Relaxed structures from a DFT study of P on C's site at the Si core of the basal 30° Shockley partial in SiC (P63mc)

They can include metastable forms and reference structures, such as a clean host or a free molecule. Learned potentials proposed many of the starting structures, and made any amorphous part.

The defect in the dipole's cell (C447PSi448, charge -1, net moment 0.2 μB), relaxed in r2SCAN:
896
Lattice="19.1785 -20.1684 -0.681 18.2296 20.1684 0.7312 0 0 12.3107" pbc="T T T"
Si 26.051 -2.052 -0.031
Si 11.866 0.265 0.044
C 24.366 -2.806 0.143
Si 20.802 -2.198 0.126
C 15.391 -0.329 0.085
C 17.273 -17.955 0.193
Si 20.835 -17.334 0.195
C 20.89 -5.353 0.237
Si 19.097 -4.73 0.225
C 19.041 -2.834 0.155
Si 15.486 -2.218 0.191
C 15.555 -15.432 0.288
C 20.889 -15.442 0.25
Si 19.115 -14.812 0.262
C 19.143 -12.914 0.294
C 24.503 -12.93 0.316
Si 15.588 -12.289 0.328
Si 20.927 -12.293 0.294
C 15.592 -10.403 0.326
C 20.931 -10.399 0.302
Si 17.369 -9.773 0.302
Si 22.712 -9.767 0.321
C 17.359 -7.879 0.282
C 22.701 -7.863 0.312
Si 15.58 -7.261 0.297
Si 20.913 -7.246 0.28
C 15.559 -5.376 0.269
C 26.26 -5.347 0.335
Si 13.779 -4.756 0.31
Si 24.456 -4.712 0.262
C 13.738 -2.863 0.274
Si 10.248 -2.317 0.335
C 13.808 -12.902 0.367
C 10.258 -10.39 0.427
C 26.287 -10.41 0.383
Si 12.038 -9.774 0.376
Si 28.071 -9.779 0.449
C 12.032 -7.892 0.355
Si 10.253 -7.285 0.416
Si 26.27 -7.253 0.374
C 10.249 -5.414 0.42
C 28.065 -7.867 0.476
Si 8.479 -4.784 0.495
Si 29.909 -4.71 0.549
C 8.486 -2.907 0.534
C 31.685 -5.354 0.604
C 30 -2.803 0.611
Si 5 -2.22 0.65
Si 8.664 0.249 0.59
C 3.223 -2.846 0.666
Si 31.805 -2.189 0.687
C 5.075 -0.328 0.747
C 31.895 -0.293 0.841
Si 3.326 0.315 0.776
Si 35.429 0.325 0.84
Si 30.168 0.373 0.905
C 3.426 2.203 0.872
Si 7.048 2.785 0.935
C 8.848 2.115 0.987
C 30.209 2.258 1.023
Si 33.744 2.848 0.963
C 7.091 4.683 0.996
Si 5.302 5.333 0.965
Si 7.112 7.853 1.042
Si 28.484 2.975 1.142
Si 10.696 5.293 1.122
Si 32.022 5.375 1.07
C 10.692 7.209 1.125
C 28.49 4.829 1.163
Si 26.712 5.422 1.239
C 26.709 7.299 1.232
Si 12.474 7.848 1.207
Si 28.49 7.905 1.173
C 12.468 9.748 1.216
Si 24.928 10.4 1.227
C 24.93 12.281 1.222
C 24.993 2.259 1.312
C 12.497 4.683 1.258
C 23.18 4.756 1.321
Si 16.075 5.349 1.327
Si 21.402 5.375 1.341
C 16.053 7.245 1.284
C 21.384 7.266 1.309
Si 17.828 7.876 1.305
Si 23.155 7.898 1.284
C 17.82 9.765 1.293
C 23.151 9.777 1.266
Si 14.252 10.388 1.263
Si 19.598 10.4 1.293
C 14.259 12.288 1.284
C 19.607 12.292 1.3
Si 12.48 12.918 1.251
Si 17.831 12.915 1.31
Si 23.16 12.91 1.269
C 17.859 14.804 1.342
C 23.176 14.791 1.301
Si 16.089 15.436 1.343
Si 21.413 15.431 1.338
Si 25.059 0.366 1.433
C 14.339 2.19 1.42
C 19.702 2.218 1.424
Si 12.521 2.785 1.352
Si 17.914 2.838 1.424
Si 23.218 2.871 1.368
C 17.864 4.727 1.357
C 16.143 17.332 1.405
Si 17.931 17.966 1.42
C 23.334 -0.294 1.52
Si 19.799 0.323 1.53
C 18.008 19.859 1.496
C 18.053 -0.321 1.571
Si 14.448 0.299 1.598
C 19.933 -17.959 1.72
Si 18.171 -17.327 1.74
C 16.387 -2.846 1.73
C 21.717 -2.821 1.689
Si 18.141 -2.21 1.683
Si 23.48 -2.176 1.68
C 12.661 -0.352 1.692
C 18.218 -15.438 1.795
Si 16.45 -14.806 1.826
Si 21.794 -14.818 1.798
C 21.82 -12.918 1.832
Si 18.254 -12.292 1.838
C 18.26 -10.402 1.839
Si 20.038 -9.77 1.837
C 14.693 -7.881 1.845
C 20.027 -7.872 1.821
Si 18.245 -7.254 1.813
C 18.22 -5.365 1.776
C 23.575 -5.332 1.812
Si 16.437 -4.739 1.79
Si 21.773 -4.718 1.769
P 27.234 -2.689 1.763
Si 12.825 -2.234 1.806
C 16.474 -12.912 1.859
Si 12.927 -12.275 1.916
Si 23.606 -12.3 1.852
C 12.928 -10.397 1.907
C 23.607 -10.401 1.867
Si 14.703 -9.772 1.867
Si 25.39 -9.773 1.913
C 25.382 -7.862 1.918
Si 12.912 -7.266 1.882
Si 23.594 -7.236 1.855
C 12.892 -5.38 1.865
Si 27.199 -4.885 1.902
Si 11.112 -4.758 1.942
C 11.065 -2.832 1.949
Si 9.365 -9.774 1.975
C 9.362 -7.899 1.961
Si 7.59 -7.275 2.021
Si 28.988 -7.264 2.036
C 7.598 -5.401 2.044
C 29.008 -5.366 2.058
Si 5.839 -4.749 2.105
Si 7.665 -2.258 2.116
Si 32.596 -4.724 2.168
C 5.877 -2.857 2.163
C 32.655 -2.824 2.242
Si 2.352 -2.207 2.217
Si 29.313 -2.085 2.206
C 7.827 -0.368 2.193
Si 34.452 -2.199 2.274
C 2.423 -0.314 2.293
Si 0.672 0.322 2.317
Si 6.025 0.289 2.275
C 34.532 -0.306 2.37
Si 32.778 0.337 2.409
Si 27.643 0.541 2.353
C 6.126 2.174 2.442
Si 4.345 2.82 2.428
C 29.324 -0.245 2.471
C 32.85 2.222 2.499
C 4.395 4.712 2.488
Si 9.78 2.727 2.617
Si 31.102 2.87 2.568
C 9.792 4.645 2.626
C 31.128 4.756 2.616
Si 8.001 5.306 2.56
C 8.01 7.218 2.587
C 27.622 2.362 2.704
Si 29.374 5.419 2.695
C 29.379 7.296 2.704
Si 9.794 7.843 2.655
C 9.79 9.75 2.68
Si 11.577 10.38 2.748
Si 25.852 2.921 2.823
C 25.828 4.793 2.797
Si 13.394 5.327 2.799
Si 24.054 5.399 2.843
C 13.377 7.229 2.762
C 24.044 7.283 2.821
Si 15.155 7.865 2.812
Si 20.494 7.886 2.846
Si 25.82 7.905 2.777
C 15.147 9.757 2.808
C 20.487 9.771 2.83
C 25.816 9.778 2.758
Si 16.928 10.394 2.83
Si 22.263 10.404 2.809
C 11.586 12.282 2.776
C 16.937 12.289 2.844
C 22.27 12.29 2.811
Si 15.159 12.914 2.834
Si 20.498 12.916 2.84
C 11.607 2.135 2.893
C 22.352 2.234 2.926
Si 15.236 2.824 2.947
Si 20.571 2.851 2.949
C 15.19 4.713 2.867
C 20.525 4.738 2.892
Si 18.743 5.362 2.889
C 18.721 7.256 2.85
C 15.189 14.805 2.868
C 20.521 14.8 2.872
Si 18.755 15.437 2.891
C 18.801 17.329 2.949
C 26.033 -0.212 3.007
Si 22.435 0.341 3.043
C 17.035 2.207 2.972
C 15.399 -0.334 3.129
C 20.691 -0.309 3.088
Si 17.144 0.311 3.085
C 19.04 -2.834 3.235
Si 20.801 -2.197 3.209
C 17.273 -17.955 3.271
Si 20.836 -17.334 3.271
C 20.89 -15.443 3.327
Si 19.115 -14.812 3.339
C 15.559 -5.376 3.343
C 20.89 -5.354 3.316
Si 19.097 -4.73 3.304
C 13.739 -2.867 3.331
C 24.401 -2.792 3.275
Si 15.486 -2.222 3.256
Si 11.789 0.255 3.293
C 15.556 -15.432 3.365
C 13.809 -12.902 3.445
C 19.143 -12.914 3.372
C 24.501 -12.927 3.394
Si 15.589 -12.289 3.404
Si 20.927 -12.293 3.371
C 15.593 -10.403 3.4
C 20.931 -10.399 3.379
Si 17.369 -9.773 3.378
Si 22.712 -9.768 3.399
C 12.032 -7.892 3.432
C 17.359 -7.879 3.357
C 22.702 -7.864 3.39
Si 15.58 -7.262 3.374
Si 20.913 -7.246 3.358
Si 13.78 -4.758 3.382
Si 24.468 -4.702 3.353
C 10.257 -10.389 3.505
C 26.288 -10.41 3.463
Si 12.038 -9.774 3.452
Si 28.072 -9.78 3.531
Si 10.253 -7.287 3.484
Si 26.275 -7.251 3.479
C 10.247 -5.416 3.49
C 26.27 -5.341 3.451
Si 26.122 -2.045 3.463
C 28.068 -7.869 3.556
Si 8.476 -4.79 3.583
Si 29.911 -4.716 3.637
C 8.474 -2.918 3.645
Si 10.227 -2.315 3.596
C 31.687 -5.356 3.683
C 3.224 -2.845 3.738
C 30.005 -2.811 3.75
Si 5.001 -2.219 3.719
Si 31.806 -2.184 3.811
C 5.084 -0.327 3.79
Si 3.33 0.314 3.833
Si 8.591 0.264 3.839
C 31.882 -0.29 3.948
Si 35.431 0.326 3.921
C 3.429 2.202 3.946
Si 30.135 0.379 4.029
Si 7.034 2.801 4.021
Si 33.745 2.848 4.042
Si 5.299 5.338 4.043
C 8.812 2.138 4.083
C 30.214 2.256 4.117
C 7.083 4.694 4.075
Si 32.023 5.376 4.149
Si 7.112 7.853 4.121
C 10.216 -0.506 4.157
Si 28.479 2.93 4.229
C 28.487 4.804 4.244
Si 10.698 5.293 4.197
C 10.693 7.209 4.203
C 12.503 4.688 4.33
Si 26.715 5.417 4.318
C 26.711 7.296 4.309
Si 12.474 7.848 4.286
Si 28.49 7.907 4.251
C 12.469 9.748 4.298
C 23.151 9.777 4.343
Si 14.252 10.387 4.341
Si 24.928 10.401 4.304
C 24.93 12.282 4.299
Si 12.48 12.917 4.33
Si 23.16 12.91 4.345
C 24.988 2.281 4.392
Si 12.534 2.795 4.423
Si 23.215 2.877 4.445
C 17.862 4.726 4.435
C 23.178 4.761 4.398
Si 16.074 5.348 4.405
Si 21.401 5.377 4.418
C 16.052 7.245 4.363
C 21.384 7.268 4.387
Si 17.828 7.876 4.383
Si 23.154 7.899 4.361
C 17.82 9.764 4.371
Si 19.598 10.4 4.371
C 14.26 12.288 4.363
C 19.607 12.292 4.378
Si 17.832 12.915 4.388
C 17.86 14.803 4.421
C 23.177 14.792 4.373
Si 16.09 15.436 4.423
Si 21.413 15.432 4.413
Si 25.091 0.402 4.511
C 14.355 2.191 4.492
C 19.698 2.218 4.502
Si 17.91 2.837 4.502
C 16.146 17.332 4.487
Si 17.933 17.966 4.5
C 23.35 -0.283 4.586
Si 19.788 0.322 4.61
C 18.009 19.859 4.576
C 12.845 -0.368 4.748
C 18.034 -0.319 4.652
Si 14.533 0.298 4.66
C 19.936 -17.96 4.798
Si 18.172 -17.328 4.818
Si 21.775 -4.719 4.848
C 16.376 -2.842 4.808
C 21.71 -2.82 4.772
Si 18.134 -2.209 4.761
Si 23.468 -2.172 4.774
C 18.218 -15.439 4.873
Si 16.45 -14.806 4.905
Si 21.791 -14.814 4.877
C 16.473 -12.911 4.936
C 21.819 -12.915 4.91
Si 18.254 -12.292 4.915
Si 23.606 -12.3 4.931
C 18.259 -10.402 4.917
C 23.607 -10.401 4.946
Si 14.708 -9.777 4.945
Si 20.037 -9.77 4.915
C 14.704 -7.894 4.922
C 20.026 -7.873 4.898
Si 18.242 -7.254 4.891
Si 23.592 -7.237 4.935
C 12.925 -5.419 4.942
C 18.216 -5.364 4.854
C 23.575 -5.339 4.889
Si 16.431 -4.738 4.868
C 27.199 -2.734 4.934
Si 12.87 -2.261 4.879
Si 12.928 -12.274 4.993
C 12.929 -10.396 4.984
Si 25.391 -9.773 4.995
C 9.365 -7.89 5.039
C 25.38 -7.864 5.004
Si 12.929 -7.286 4.959
Si 11.152 -4.837 5.016
Si 27.192 -4.668 4.987
C 11.165 -3.008 5.018
Si 9.367 -9.77 5.053
Si 7.589 -7.277 5.1
Si 28.968 -7.23 5.113
C 7.591 -5.405 5.125
C 28.977 -5.321 5.134
Si 5.83 -4.755 5.183
Si 32.598 -4.726 5.248
C 5.845 -2.87 5.242
Si 7.602 -2.25 5.198
Si 29.039 -2.141 5.247
C 32.668 -2.832 5.331
Si 2.36 -2.207 5.295
C 7.615 -0.359 5.294
Si 34.457 -2.199 5.358
C 2.442 -0.314 5.37
C 34.539 -0.306 5.449
Si 0.68 0.321 5.395
Si 5.929 0.305 5.366
C 29.169 -0.257 5.519
Si 32.79 0.338 5.484
C 6.102 2.187 5.522
Si 4.335 2.832 5.508
C 32.854 2.224 5.579
Si 31.105 2.872 5.649
C 4.389 4.72 5.566
Si 8.003 5.307 5.637
Si 9.799 2.74 5.684
C 9.798 4.652 5.703
C 31.13 4.757 5.695
C 8.011 7.219 5.665
Si 9.794 7.844 5.733
C 27.589 2.376 5.777
Si 29.375 5.421 5.764
C 13.376 7.227 5.842
C 29.379 7.298 5.779
C 9.789 9.75 5.76
C 25.817 9.781 5.835
Si 11.572 10.389 5.826
C 10.243 -0.515 5.897
Si 25.836 2.94 5.9
C 15.188 4.713 5.948
C 25.822 4.805 5.877
Si 13.392 5.324 5.881
Si 24.051 5.405 5.921
C 18.722 7.256 5.928
C 24.043 7.287 5.898
Si 15.154 7.864 5.89
Si 20.494 7.887 5.924
Si 25.82 7.907 5.853
C 15.146 9.757 5.887
C 20.488 9.772 5.908
Si 16.928 10.393 5.908
Si 22.264 10.404 5.887
C 11.572 12.298 5.853
C 16.937 12.289 5.922
C 22.271 12.292 5.888
Si 15.16 12.913 5.912
Si 20.499 12.916 5.918
C 15.189 14.803 5.947
C 20.523 14.802 5.949
C 25.943 -0.282 6.04
C 11.638 2.153 5.953
C 22.351 2.235 6.003
Si 15.232 2.823 6.028
Si 20.571 2.851 6.026
C 20.525 4.739 5.969
Si 18.743 5.362 5.966
Si 18.756 15.437 5.969
C 18.805 17.331 6.028
Si 22.442 0.342 6.111
Si 27.59 0.558 6.14
C 17.031 2.207 6.054
C 15.39 -0.33 6.239
C 20.695 -0.308 6.161
Si 11.866 0.265 6.199
Si 17.138 0.312 6.183
C 17.273 -17.955 6.35
C 19.037 -2.834 6.311
C 24.421 -2.802 6.336
Si 15.484 -2.218 6.346
Si 20.797 -2.197 6.287
Si 20.836 -17.333 6.35
C 15.555 -15.432 6.444
C 20.889 -15.442 6.405
Si 19.115 -14.812 6.417
C 19.143 -12.914 6.45
Si 20.927 -12.293 6.45
C 17.359 -7.88 6.436
Si 20.912 -7.247 6.435
C 15.558 -5.376 6.424
C 20.888 -5.355 6.393
Si 19.096 -4.73 6.38
Si 24.466 -4.702 6.429
C 13.737 -2.863 6.429
Si 26.201 -2.137 6.378
C 13.808 -12.902 6.523
C 24.504 -12.929 6.472
Si 15.588 -12.289 6.484
C 15.592 -10.403 6.481
C 20.931 -10.399 6.457
C 26.289 -10.409 6.541
Si 12.038 -9.774 6.531
Si 17.368 -9.773 6.457
Si 22.711 -9.767 6.477
C 12.032 -7.892 6.51
C 22.699 -7.865 6.468
Si 15.58 -7.262 6.452
Si 26.28 -7.218 6.547
C 26.275 -5.304 6.512
Si 13.778 -4.756 6.465
Si 10.248 -2.317 6.49
C 10.258 -10.39 6.583
Si 28.07 -9.771 6.607
C 28.065 -7.857 6.632
Si 10.253 -7.285 6.572
C 10.249 -5.414 6.575
Si 8.479 -4.784 6.65
Si 29.899 -4.7 6.706
C 8.486 -2.907 6.689
Si 8.664 0.249 6.745
C 31.678 -5.35 6.759
C 3.224 -2.846 6.822
C 29.948 -2.801 6.776
Si 5 -2.22 6.805
Si 31.766 -2.189 6.861
C 5.075 -0.328 6.902
Si 3.326 0.315 6.931
C 31.885 -0.295 7
Si 35.429 0.325 6.999
C 3.427 2.203 7.027
Si 30.148 0.349 7.075
C 8.848 2.115 7.142
Si 7.048 2.785 7.091
Si 33.745 2.848 7.121
Si 5.303 5.333 7.12
C 30.203 2.245 7.184
C 7.091 4.683 7.152
Si 32.022 5.375 7.228
Si 7.113 7.854 7.199
Si 28.482 2.974 7.298
C 28.491 4.83 7.318
Si 10.696 5.294 7.278
C 10.692 7.21 7.282
Si 28.491 7.906 7.329
C 12.497 4.683 7.414
Si 26.713 5.426 7.394
C 16.053 7.246 7.44
C 26.71 7.302 7.387
Si 12.473 7.851 7.364
Si 23.154 7.899 7.439
C 12.467 9.752 7.374
C 17.82 9.765 7.449
C 23.15 9.778 7.421
Si 14.25 10.39 7.419
Si 19.598 10.4 7.448
Si 24.928 10.401 7.383
C 14.256 12.29 7.44
C 24.93 12.281 7.378
Si 12.474 12.923 7.408
Si 23.16 12.91 7.425
C 24.991 2.259 7.464
Si 12.521 2.785 7.507
Si 23.217 2.872 7.522
C 17.863 4.728 7.512
C 23.18 4.758 7.475
Si 16.075 5.35 7.483
Si 21.402 5.376 7.496
C 21.384 7.267 7.465
Si 17.828 7.877 7.46
C 19.607 12.292 7.456
Si 17.831 12.915 7.466
C 17.859 14.804 7.498
C 23.177 14.791 7.456
Si 16.089 15.436 7.501
Si 21.413 15.431 7.493
Si 25.063 0.36 7.582
C 14.339 2.19 7.575
C 19.699 2.219 7.579
Si 17.912 2.839 7.579
C 16.147 17.332 7.567
Si 17.933 17.966 7.579
C 18.049 -0.321 7.726
C 23.331 -0.294 7.673
Si 19.794 0.324 7.684
C 18.009 19.859 7.654
C 21.714 -2.822 7.843
Si 18.136 -2.21 7.837
Si 23.483 -2.181 7.834
C 12.66 -0.352 7.848
Si 14.448 0.299 7.753
C 19.934 -17.959 7.876
Si 18.172 -17.326 7.896
C 18.218 -5.366 7.931
Si 16.435 -4.74 7.945
Si 21.773 -4.719 7.924
C 16.383 -2.846 7.885
C 18.218 -15.438 7.951
Si 16.451 -14.805 7.982
Si 21.794 -14.817 7.954
C 16.474 -12.911 8.014
C 21.821 -12.917 7.987
Si 18.254 -12.292 7.993
Si 23.607 -12.298 8.008
C 18.259 -10.402 7.995
C 23.609 -10.399 8.022
Si 14.703 -9.772 8.022
Si 20.037 -9.77 7.992
C 14.693 -7.881 8
C 20.025 -7.874 7.976
Si 12.912 -7.266 8.037
Si 18.243 -7.254 7.968
Si 23.592 -7.235 8.01
C 12.892 -5.38 8.021
C 23.572 -5.338 7.966
C 27.205 -2.722 7.966
Si 12.825 -2.234 7.961
Si 12.927 -12.275 8.071
C 12.928 -10.397 8.062
Si 9.366 -9.774 8.13
Si 25.392 -9.766 8.068
C 9.363 -7.898 8.116
C 25.383 -7.853 8.072
Si 11.112 -4.758 8.098
Si 27.19 -4.658 8.058
C 11.065 -2.832 8.104
Si 7.59 -7.275 8.177
Si 28.966 -7.224 8.191
C 7.599 -5.401 8.2
C 28.975 -5.318 8.211
Si 5.84 -4.749 8.26
Si 32.588 -4.722 8.323
C 5.878 -2.857 8.318
Si 7.665 -2.258 8.271
Si 29.054 -2.159 8.314
C 7.827 -0.368 8.349
C 32.64 -2.825 8.396
Si 2.354 -2.207 8.372
Si 34.442 -2.199 8.43
C 2.424 -0.314 8.448
Si 6.026 0.289 8.43
C 34.526 -0.306 8.526
Si 0.673 0.323 8.473
Si 27.63 0.554 8.498
C 29.269 -0.292 8.618
Si 32.769 0.334 8.565
C 6.126 2.174 8.598
Si 4.345 2.82 8.583
C 4.396 4.713 8.643
C 32.847 2.221 8.655
Si 31.096 2.864 8.724
Si 8.001 5.306 8.715
C 8.011 7.218 8.742
Si 9.78 2.727 8.772
C 9.792 4.644 8.781
C 31.127 4.752 8.772
Si 9.793 7.847 8.81
C 9.788 9.754 8.836
C 27.614 2.371 8.859
C 25.827 4.798 8.949
Si 29.373 5.418 8.851
C 13.377 7.23 8.918
C 29.379 7.296 8.86
Si 25.819 7.906 8.932
C 25.816 9.779 8.914
Si 11.57 10.392 8.903
C 11.57 12.3 8.931
C 11.607 2.135 9.049
Si 25.848 2.929 8.971
C 15.19 4.714 9.022
C 20.524 4.739 9.047
Si 13.394 5.328 8.955
Si 18.743 5.363 9.044
Si 24.053 5.402 8.998
C 18.721 7.256 9.006
C 24.044 7.285 8.976
Si 15.155 7.866 8.967
Si 20.493 7.887 9.001
C 15.146 9.759 8.964
C 20.487 9.771 8.985
Si 16.927 10.395 8.986
Si 22.264 10.404 8.965
C 16.935 12.29 9
C 22.27 12.291 8.966
Si 15.156 12.916 8.989
Si 20.499 12.916 8.995
C 15.184 14.807 9.024
C 20.521 14.8 9.027
Si 18.756 15.437 9.046
C 26.039 -0.24 9.129
C 17.034 2.207 9.128
C 22.348 2.235 9.079
Si 15.236 2.824 9.103
Si 20.569 2.852 9.103
C 18.805 17.329 9.105
C 20.685 -0.309 9.239
Si 17.143 0.312 9.241
Si 22.428 0.341 9.189
C 15.399 -0.334 9.284
C 17.273 -17.955 9.425
Si 20.837 -17.334 9.426
C 19.033 -2.835 9.387
C 24.428 -2.79 9.4
Si 15.485 -2.222 9.411
Si 20.791 -2.198 9.356
Si 26.217 -2.113 9.398
Si 11.789 0.255 9.449
C 15.556 -15.431 9.52
C 20.89 -15.442 9.483
Si 19.116 -14.812 9.494
C 19.143 -12.914 9.527
C 24.502 -12.926 9.549
Si 20.927 -12.293 9.527
C 20.93 -10.4 9.535
Si 17.369 -9.773 9.534
C 17.359 -7.879 9.513
C 22.698 -7.867 9.543
Si 15.58 -7.262 9.529
Si 20.911 -7.248 9.512
C 15.559 -5.376 9.499
C 20.886 -5.356 9.469
Si 13.779 -4.758 9.538
Si 19.095 -4.731 9.458
Si 24.468 -4.697 9.5
C 13.738 -2.868 9.486
C 13.809 -12.901 9.599
Si 15.589 -12.288 9.559
C 15.592 -10.403 9.556
C 26.289 -10.41 9.615
Si 12.037 -9.774 9.607
Si 22.71 -9.768 9.554
C 12.033 -7.892 9.588
Si 10.253 -7.286 9.64
Si 26.279 -7.218 9.619
C 10.247 -5.416 9.646
C 26.274 -5.303 9.586
C 10.257 -10.389 9.661
Si 28.07 -9.771 9.684
C 28.064 -7.855 9.71
Si 8.476 -4.79 9.739
C 31.676 -5.35 9.838
Si 29.895 -4.703 9.787
C 8.474 -2.918 9.8
Si 10.227 -2.315 9.751
C 3.224 -2.845 9.894
C 29.938 -2.804 9.866
Si 5.002 -2.219 9.874
Si 31.758 -2.186 9.941
C 5.084 -0.327 9.945
Si 3.33 0.314 9.989
Si 8.591 0.264 9.994
C 31.863 -0.293 10.096
Si 35.43 0.326 10.073
C 3.429 2.202 10.102
Si 30.105 0.355 10.166
C 8.812 2.138 10.238
Si 7.034 2.801 10.176
Si 33.745 2.848 10.195
C 7.083 4.694 10.231
Si 5.299 5.338 10.198
C 10.217 -0.507 10.313
C 30.204 2.242 10.267
Si 32.023 5.377 10.303
Si 7.112 7.854 10.274
Si 28.475 2.928 10.384
C 28.485 4.803 10.4
Si 10.698 5.294 10.352
C 10.693 7.21 10.357
Si 12.473 7.851 10.44
Si 28.49 7.907 10.406
C 24.987 2.283 10.53
C 12.503 4.688 10.485
Si 26.714 5.417 10.472
C 16.053 7.245 10.518
C 21.383 7.268 10.542
C 26.711 7.296 10.465
Si 17.828 7.876 10.538
Si 23.154 7.899 10.517
C 12.466 9.753 10.451
C 17.82 9.765 10.526
C 23.151 9.778 10.498
Si 14.25 10.39 10.496
Si 19.598 10.4 10.526
Si 24.928 10.401 10.46
C 14.255 12.291 10.518
C 19.606 12.292 10.533
C 24.93 12.282 10.454
Si 12.473 12.923 10.485
Si 17.831 12.915 10.543
Si 23.16 12.91 10.5
C 23.177 14.792 10.529
Si 25.083 0.404 10.615
C 14.355 2.192 10.647
Si 12.534 2.795 10.578
Si 23.214 2.878 10.594
C 17.862 4.726 10.591
C 23.177 4.761 10.552
Si 16.074 5.348 10.561
Si 21.401 5.378 10.573
C 17.859 14.804 10.576
Si 16.088 15.437 10.576
Si 21.413 15.432 10.568
C 16.146 17.332 10.636
C 23.344 -0.284 10.725
C 19.699 2.218 10.658
Si 17.91 2.837 10.658
Si 17.933 17.966 10.652
C 18.009 19.859 10.731
C 18.035 -0.32 10.807
Si 14.533 0.298 10.816
Si 19.788 0.322 10.764
C 21.701 -2.821 10.909
Si 18.133 -2.209 10.915
Si 23.455 -2.173 10.88
C 12.845 -0.368 10.904
C 19.936 -17.96 10.953
Si 18.172 -17.328 10.973
C 18.218 -15.439 11.028
Si 21.791 -14.814 11.032
Si 18.242 -7.253 11.046
C 18.216 -5.364 11.009
C 23.57 -5.341 11.036
Si 16.431 -4.738 11.024
Si 21.771 -4.72 10.997
C 16.376 -2.842 10.964
C 27.182 -2.728 11.002
Si 12.87 -2.261 11.035
Si 16.45 -14.806 11.06
C 16.473 -12.911 11.092
C 21.818 -12.916 11.065
Si 12.928 -12.274 11.148
Si 18.254 -12.292 11.071
Si 23.606 -12.3 11.086
C 12.929 -10.396 11.14
C 18.259 -10.401 11.073
C 23.607 -10.402 11.1
Si 14.708 -9.777 11.1
Si 20.037 -9.77 11.07
Si 25.39 -9.774 11.141
C 14.704 -7.893 11.078
C 20.025 -7.873 11.054
C 25.378 -7.866 11.139
Si 12.929 -7.286 11.115
Si 23.59 -7.238 11.083
C 12.925 -5.419 11.098
Si 27.183 -4.664 11.13
Si 9.367 -9.77 11.208
C 9.365 -7.891 11.195
Si 11.152 -4.837 11.172
C 11.165 -3.008 11.174
Si 7.589 -7.277 11.256
Si 28.966 -7.226 11.268
C 7.591 -5.405 11.28
C 28.971 -5.316 11.292
Si 5.83 -4.755 11.339
Si 32.595 -4.726 11.397
C 5.845 -2.87 11.398
Si 2.36 -2.207 11.449
Si 7.602 -2.25 11.353
Si 29.029 -2.145 11.394
C 7.615 -0.359 11.449
C 32.663 -2.83 11.459
Si 34.454 -2.199 11.5
C 2.442 -0.314 11.524
Si 0.68 0.321 11.549
Si 5.929 0.305 11.522
C 34.536 -0.306 11.598
Si 32.786 0.339 11.627
C 29.164 -0.262 11.683
C 6.102 2.187 11.678
C 32.852 2.224 11.729
Si 4.335 2.832 11.663
C 4.389 4.72 11.721
Si 9.799 2.74 11.84
Si 31.104 2.873 11.793
C 31.13 4.758 11.846
Si 8.003 5.307 11.792
C 8.011 7.219 11.82
C 27.589 2.369 11.936
C 9.798 4.652 11.858
Si 29.375 5.421 11.918
C 29.379 7.297 11.934
Si 9.794 7.844 11.887
C 9.789 9.751 11.912
Si 25.834 2.932 12.05
C 25.821 4.8 12.031
Si 13.392 5.324 12.035
C 13.376 7.227 11.995
Si 15.154 7.864 12.045
Si 25.819 7.906 12.009
C 15.146 9.757 12.04
C 25.817 9.78 11.991
Si 11.571 10.39 11.98
Si 22.264 10.404 12.042
C 11.571 12.3 12.01
C 22.271 12.292 12.044
C 10.243 -0.515 12.052
C 11.638 2.153 12.108
C 15.189 4.712 12.103
C 20.526 4.738 12.124
Si 18.744 5.362 12.122
Si 24.05 5.403 12.076
C 18.722 7.256 12.083
C 24.043 7.286 12.054
Si 20.494 7.886 12.079
C 20.488 9.771 12.063
Si 16.928 10.394 12.063
C 16.936 12.289 12.077
Si 15.159 12.914 12.066
Si 20.499 12.916 12.073
C 15.188 14.804 12.1
C 20.522 14.802 12.104
Si 18.756 15.437 12.123
C 25.911 -0.226 12.158
C 17.032 2.207 12.21
C 22.356 2.234 12.157
Si 15.232 2.823 12.184
Si 20.573 2.85 12.181
C 18.805 17.331 12.181
C 20.699 -0.309 12.315
Si 17.14 0.312 12.339
Si 22.446 0.341 12.259
Si 27.588 0.551 12.297
